Computed values

lanthanum yttrium silver arsenide (LaYAg2As4) [Cm, no. 8] by r2SCAN+rVV10 => magnetic moment 0.00 μB/atom